First-principles data

Calculations on the etch step (*O)3Si(OH) + HF(g) → (*O)3SiF + H2O(g) (HF replacing OH) on amorphous SiO$_2$ slab with an areal density of 4.1 OH per nm² (initial d(Si–O) = 1.60, 1.63, 1.64, 1.64 Å at one Si site, 1.45 nm² supercell) with transition-state theory on RPBE//r2SCAN+rVV10 (remark: r2SCAN+rVV10 missed its lab check on barriers; one patch of a glass that a learned potential made; one site of one small amorphous model; the surface is metastable, as it has a lower form) yield a log10 of the kinetic constant in s⁻¹ for the adsorbed molecule passing over the barrier at 25 °C of -9.0 and a log10 of the kinetic constant in s⁻¹ for the adsorbed molecule passing over the barrier at 250 °C of 0.1.
Calculations on a Ga atom (neighbours O at 1.80, 1.80 and 1.80 Å; H at 1.68 Å; nearest metal Ga at 3.03 Å; 1.68 Å from the defect) at an O vacancy holding one H (charge +1; as H on metal; the missing O was bonded to 2 Ga and 1 Zn; nearest metals Ga at 1.8 Å, Ga at 1.8 Å, Zn at 2.6 Å, Zn at 3.2 Å and Ga at 3.4 Å) in amorphous In-Ga-Zn oxide (In:Ga:Zn = 1:3:6) with r²SCAN (remark: such values missed their lab check; a learned potential made the glass) yield a ⁷¹Ga quadrupole coupling constant (C_Q) of 18.3 MHz and an EFG asymmetry parameter η of 0.25.
With PBE0-D3(BJ)/SMD//B3LYP-D4, we obtain for HO$_2$⁻ cleavage of the Si–N bond in Si(NHSiH$_3$)$_2$(NH$_2$)–NHSiH$_3$ (Si3N4 cluster model) in aqueous solution, without O–O bond scission (1 M etchant, 3 more waters treated explicitly, associative channel) (remark: this method missed its lab check; the change with temperature is unreliable; ωB97M-V's Si-N barriers are far below those from measured etch rates) a base-10 logarithm of the per-bond Eyring rate in s⁻¹ at 80 °C and an etchant concentration of 1 mol L⁻¹ of 3.2.
Calculations on N$_2$O on the clean Ti-terminated TiN(111) surface (non-dissociative adsorption, θ = 1.08 nm⁻²) with r2SCAN+rVV10 (remark: the slab's magnetism is unchecked; the slab's magnetism is probably much exaggerated; at best metastable, as a reacted form is lower in r2SCAN+rVV10) yield a net atoms-in-molecules (Bader) charge on the adsorbate of -2.04 e, a work function change upon adsorption of 0.26 eV and a size of the Hirshfeld-partitioned spin moment on the adsorbed species of 0.05 Bohr magnetons.
Calculations on the aqueous conversion of [Ni(C10H13N2O8)]⁻ (distorted octahedral, triplet, ligand bound by 2 amine N and 4 carboxyl O, protonated at carboxyl O) to [Ni(C10H13N2O8)(H2O)]⁻ (octahedral, triplet, ligand bound by 2 amine N and 3 carboxyl O, protonated at carboxyl O) (balanced by liquid water; ligand, in any protonation state: ethylenediaminetetraacetate) with ωB97M-V/SMD//B3LYP-D4 with no outer waters (remark: not checked against measurements) yield a standard Gibbs energy change at 25 °C of 4.7 kJ/mol.
Calculations on a C atom (bonded to 3 H and N; one of 4 alike) of intact adsorbed Hf(NEtMe)4 on clean C54-TiSi$_2$(001) (adsorbed at an areal density of 0.64/nm²) with PBEsol ΔSCF on r2SCAN+rVV10 geometries (remark: not checked against measurements; the thin slab distorts; the surface is metastable, as it has a lower form) yield a core-level C 1s binding-energy shift (relative to C bonded to 3 H and N in gaseous Hf(NEtMe)4, a mean over 4 such atoms, after adding the adsorbate-free surface's work function) of -1.41 eV.
With r²SCAN, we obtain for a Ga atom (with a share of the trapped electrons; neighbours O at 1.88, 1.99, 2.09 and 2.12 Å; nearest metal Ga at 2.52 Å; 2.5 Å from the defect) at interstitial H (charge -1; as a hydroxyl; nearest metals Ga at 2.4 Å, Ga at 2.5 Å, Ga at 2.6 Å, Ga at 2.8 Å and Zn at 3.0 Å) in gallium zinc oxide (amorphous, 2 Ga per 1 Zn) (remark: a learned potential made the glass; metals trap two of the electrons; includes a lasting rearrangement of the glass) a s-electron gain inside the atomic sphere vs. the same atom with no defect of 0.06.
Calculations on an O atom (bonded to 2 Si at 1.61 to 1.62 Å with an angle of 130°; 4.6 Å from the defect's centre; 1.6 Å into the amorphous SiO2 from the interface) at an O vacancy (charge 0; 0.2 Å into the amorphous SiO2 from the interface) in a stack of SiO$_2$ on the Si$_3$N$_4$ substrate with PBEsol ΔSCF on HSE06 geometries (remark: atoms' shifts narrowly missed their lab check; one small model of the interface) yield an O 1s binding energy shift relative to the average inside the defect-free amorphous SiO$_2$ of -0.39 eV, an O 1s core-level shift in the initial-state approximation, relative to the average for atoms inside the amorphous SiO$_2$ in the absence of the defect of -0.04 eV and a screening contribution to the O 1s binding-energy shift with respect to the average inside the a-SiO$_2$ without the defect of -0.35 eV.
With r2SCAN+rVV10, we obtain for the initially clean α-Al$_2$O$_3$(1$\bar{1}$02) surface after adsorption of 4.1 HF molecules per nm² (surface area of 1.22 nm² per cell) an energy of the highest occupied electronic state in the slab's upper half, with the vacuum level at zero of -8.13 eV and a LUMO energy of the top half of the slab with respect to the vacuum level of -2.47 eV.
With HSE06, we obtain for a substitutional cobalt dopant (Co$_{C}$) in C (space group Fd$\bar{3}$m) (-1 charge state, spin-1, near-C_3v symmetry) a total spin population on the C atoms of 0.71 electrons and a total spin population on the Co atoms of 1.29 electrons.
Calculations on the pre-reactive complex for gas-phase ligand exchange between W(CH$_3$)$_3$Br$_2$ and Al(CH$_3$)$_3$ to form W(CH$_3$)$_4$Br and Al(CH$_3$)$_2$Br (doublet state) with ωB97X-D3(BJ) yield a length of the W–Br bond that is cleaved in the reaction of 2.50 Å, a Mayer bond index of the W-Br bond that the reaction cleaves of 0.86, a length of the Al–C bond that is cleaved in the reaction of 1.97 Å, a Mayer bond index of the Al-C bond that the reaction cleaves of 1.02, a r_W–C (bond formed during the reaction) of 3.87 Å and a Mayer bond order of the new W–C bond made by the reaction of 0.04.
With PBE0-D3(BJ)//ωB97X-D3(BJ), we obtain for Sc(N(CH$_3$)$_2$)3 + H → Sc(CH$_3$NCH$_2$)(N(CH$_3$)$_2$)2 + H$_2$ in the gas phase (remark: the same calculation in ωB97M-V missed its lab check on transition metals' reaction enthalpies) a H(products) − H(reactants) at 298 K of -86.8 kJ/mol.